DFT results

Compound, Symmetry, Case, Functional, IP [eV]
Sc2MoO6, P42/mnm, "(001)-oriented surface, film thickness 18.5 Å", HSE06, 5.17
BaZnP, -, "thin film exposing the (010) face, around 12 Å in thickness, indices relative to the ordered structure's axes, outermost Zn exchanged for Hg", PBEsol, 3.45
CsZnBr3, C2/m, "(110)-oriented surface, film thickness 7.7 Å", mTASK, 6.95
Zn3SeTe2, P63mc, "(10-10)-oriented surface, film thickness 7.2 Å", PBEsol, 5.20
ordered AgCl0.5Br0.5, Fmm2, "(010)-oriented surface, film thickness 17.7 Å", PBEsol, 6.04
Ge-III, -, "(100)-oriented surface, 5.9-Å-thick slab passivated with hydrogen", r2SCAN, 5.35
HgC4N2H4Br2, C2/m, "(100)-oriented surface, film thickness 11.9 Å", r2SCAN, 6.04
Ga5N2As2Sb, R3m, "(11-20)-oriented surface, film thickness 5.6 Å", PBEsol, 4.94